Simulation summary

Crystal, Symmetry, Case, Functional, Result, experiment
Pb₅S₂SeTe₂, R-3m, -, GGA-PBEsol, hole mass (harmonic mean over directions) 0.111 m_e, -
Rb₂KNF₆, Fm-3m, -, GGA-PBEsol, hole mass (harmonic mean over directions) 1.981 m_e; shear modulus (Hill average) 17.53 GPa; Young's modulus (Hill average) 46.08 GPa; elastic constant C11 87.15 GPa; elastic constant C12 18.52 GPa, -
TlMgSbBr6, P312, -, v2-sregTM, hole mass (harmonic mean over directions) 2.324 m_e, -
hexagonal ZnSe, -, under uniaxial strain of +1.5% in the [11-20] direction, GLLB-SC, hole mass (harmonic mean over directions) 0.367 m_e, "unstrained ZnSe (zincblende, F-43m): hole mass 0.6 m_e"